Simulation summary

Within r2SCAN, a chemically disordered alloy of Ca0.625Sr0.375SiO3 (space group P-1) is found to have an energy of mixing of 3.3 meV/atom, an enthalpic interaction parameter of 0.071 eV per shared site, a crystallographic density Dx of 3.39 g/cm³ and an excess volume relative to Vegard's law of 0.1 %. Within r2SCAN, a chemically disordered alloy of CaSn0.5Rh0.5O3 (space group Pnma) is found to have an energy of mixing of 25.7 meV/atom, an enthalpic interaction parameter of 0.514 eV per shared site, a net spin magnetization of 0.10 μB/atom, a crystallographic density Dx of 5.58 g/cm³ and an excess volume relative to Vegard's law of 0.3 %. A random alloy of Co2Fe0.5Zr0.5Al (space group Fm-3m) was studied in r2SCAN, where its energy of mixing equals 58.8 meV/atom, its enthalpic interaction parameter equals 0.941 eV per shared site, its crystallographic density Dx equals 7.20 g/cm³ and its excess volume relative to Vegard's law equals -0.3 %. A chemically disordered alloy of Cd0.625Sn0.375S (space group P6_3mc) was studied in r2SCAN+rVV10 (remark: The cell didn't keep the structure that is given, since its atoms moved up to 1.9 Å from their sites and it was strained by 5%, so its values are those of a distorted form), where its energy of mixing equals 11.6 meV/atom, its enthalpic interaction parameter equals 0.099 eV per shared site, its crystallographic density Dx equals 4.74 g/cm³ and its excess volume relative to Vegard's law equals -4.7 %. A chemically disordered alloy of Mg1.857Pd0.143Si (space group Fm-3m) was studied in r2SCAN, where its energy of mixing equals 45.2 meV/atom, its enthalpic interaction parameter equals 1.022 eV per shared site, its net spin magnetization equals 0.00 μB/atom, its crystallographic density Dx equals 2.36 g/cm³ and its excess volume relative to Vegard's law equals -0.2 %. Within r2SCAN, a chemically disordered alloy of Zr5Ge1.5Ga1.5 (space group P6_3/mcm) is found to have an energy of mixing of -16.6 meV/atom, an enthalpic interaction parameter of -0.177 eV per shared site, a net spin magnetization of 0.00 μB/atom, a crystallographic density Dx of 6.91 g/cm³ and an excess volume relative to Vegard's law of -0.2 %. A random alloy of MoWB (space group I4/mcm) was studied in r2SCAN (remark: The cell didn't keep the structure that is given, since the atoms of one kind of site moved 0.17 Å together, so its values are those of a distorted form), where its energy of mixing equals -8.5 meV/atom, its enthalpic interaction parameter equals -0.051 eV per shared site, its crystallographic density Dx equals 13.17 g/cm³ and its excess volume relative to Vegard's law equals 0.1 %. A chemically disordered alloy of CuRh2S3Se (space group Fd-3m) was studied in r2SCAN, where its energy of mixing equals 8.4 meV/atom, its enthalpic interaction parameter equals 0.079 eV per shared site, its crystallographic density Dx equals 6.04 g/cm³ and its excess volume relative to Vegard's law equals -0.1 %. Within r2SCAN, a chemically disordered alloy of Mn0.5Zn0.5Pd (space group P4/mmm) is found to have an energy of mixing of 13.3 meV/atom, an enthalpic interaction parameter of 0.106 eV per shared site, a net spin magnetization of 0.00 μB/atom, a crystallographic density Dx of 9.63 g/cm³ and an excess volume relative to Vegard's law of 0.4 %. Within r2SCAN, a random alloy of Zn0.867Pb0.133S (space group F-43m) is found to have an energy of mixing of 46.8 meV/atom, an enthalpic interaction parameter of 0.810 eV per shared site, a crystallographic density Dx of 4.60 g/cm³ and an excess volume relative to Vegard's law of -1.8 %. Within r2SCAN, a random alloy of IrAs0.75Sb2.25 (space group Im-3) is found to have an energy of mixing of 41.6 meV/atom, an enthalpic interaction parameter of 0.296 eV per shared site, a crystallographic density Dx of 9.10 g/cm³ and an excess volume relative to Vegard's law of 0.4 %. Within r2SCAN+rVV10, a chemically disordered alloy of AlSb0.964N0.036 (space group F-43m) is found to have an energy of mixing of 50.9 meV/atom, an enthalpic interaction parameter of 2.905 eV per shared site, a crystallographic density Dx of 4.27 g/cm³ and an excess volume relative to Vegard's law of -0.4 %.